DFT results

tetragonal YIn2AlN4 (space group I4/mmm) / MS-PBEl / calculated E_gap: 0.28 eV
SbN9 (space group R-3) / GW (G0W0 from HSE06) / calculated E_gap: 5.30 eV
orthorhombic TiRhPtCu (space group Pmmm) / HISS / calculated E_gap: 0.00 eV
YCo2Mg3 (space group P6/mmm) / r²SCAN / calculated E_gap: 0.00 eV
monoclinic C7H3F2N (space group P21/m) / PBEsol0 / calculated E_gap: 5.13 eV
AlGaTe2 (space group P4/nmm), -1.5% biaxial strain in the (001) plane, other dimensions held / rev-vdW-DF2 / calculated E_gap: 0.00 eV
monoclinic SrCuMnGe2 (space group C2) / HSEsol (remark: not the ground state) / calculated E_gap: 0.00 eV
orthorhombic Cd3MgS2Te2 (space group Pmm2), ε_biax = -1.6% in the (100) plane / MS2 / calculated E_gap: 1.04 eV